Computed values

Compound  Symmetry  Theory  Result
Bi$_{2}$S$_{4}$Sn  C2/m  r²SCAN+rVV10  bandgap pressure coefficient α$_{P}$ -39.0 meV/GPa; computed dE_g/d ln V 1.54 eV; computed direct-gap volume deformation potential a$_{V}$ 3.13 eV; bulk modulus 39.6 GPa
Bi$_{2}$MgO$_{6}$Ti  R3  r²SCAN  bandgap pressure coefficient α$_{P}$ -25.1 meV/GPa; computed dE_g/d ln V 2.38 eV; computed direct-gap volume deformation potential a$_{V}$ 3.64 eV; bulk modulus 94.5 GPa
H$_{2}$HfS  R3m  r²SCAN  bandgap pressure coefficient α$_{P}$ -10.8 meV/GPa; computed dE_g/d ln V 1.39 eV; computed direct-gap volume deformation potential a$_{V}$ 1.40 eV; bulk modulus 128 GPa
C$_{9}$H$_{10}$EuNO$_{12}$  P$\bar{1}$  r²SCAN+rVV10  bandgap pressure coefficient α$_{P}$ 25.7 meV/GPa; computed dE_g/d ln V -0.69 eV; computed direct-gap volume deformation potential a$_{V}$ -0.77 eV; d ln μ/d ln V of the magnetic moment μ 0.10; bulk modulus 27.0 GPa
Ba5Bi2O2  P4/mmm  r²SCAN+rVV10  bandgap pressure coefficient α$_{P}$ -22.3 meV/GPa; computed dE_g/d ln V 0.90 eV; computed direct-gap volume deformation potential a$_{V}$ 0.90 eV; bulk modulus 40.3 GPa
CrF$_{6}$Mo  R$\bar{3}$  r²SCAN+U  bandgap pressure coefficient α$_{P}$ 16.7 meV/GPa; computed dE_g/d ln V -0.48 eV; computed direct-gap volume deformation potential a$_{V}$ -1.12 eV; d ln μ/d ln V of the magnetic moment μ 0.00; bulk modulus 28.9 GPa
AgBBaSe$_{3}$  C2/m  r²SCAN+rVV10  bandgap pressure coefficient α$_{P}$ -66.1 meV/GPa; computed dE_g/d ln V 2.20 eV; computed direct-gap volume deformation potential a$_{V}$ 1.90 eV; bulk modulus 33.2 GPa
BiO$_{8}$Sc$_{2}$Ta  Cmmm  r²SCAN  bandgap pressure coefficient α$_{P}$ 30.9 meV/GPa; computed dE_g/d ln V -5.62 eV; computed direct-gap volume deformation potential a$_{V}$ -5.62 eV; bulk modulus 182 GPa